{"formula": "adsorbate-free ZnO(10-10) (wurtzite)", "case": "recoil ejection of Zn from the surface, 50° off-normal (outward) kick at a random open azimuth to the Zn with 3 Zn-O bonds to the surface, height 0.34 Å below the highest atom, 10.81 eV, one trajectory, 1.34 nm² cell, 0 K", "xc": "r2SCAN molecular dynamics", "remark": "may be off, as the trajectory didn't conserve energy well", "height gained by the zinc atom after 169.39 fs [Å]": 3.52, "height gained by the zinc atom after 217.39 fs [Å]": 4.02}